First-principles data

When antisite antimony on the gallium sublattice in GaAl₂Sb₃ [Cc, #9] is calculated with DD-RSH-CAM (remark: further charges may be stable), the ε(+2/+1) − Ev is 0.54 eV, the ε(+1/0) − Ev is 0.85 eV and the Ec − ε(+1/0) is 0.78 eV.
When interstitial Ga in Sr3GaN3 [P63/m] is calculated with r²SCAN with HSE06 band edges (remark: further charges may be stable), the ε(+3/+2) − Ev is 0.23 eV.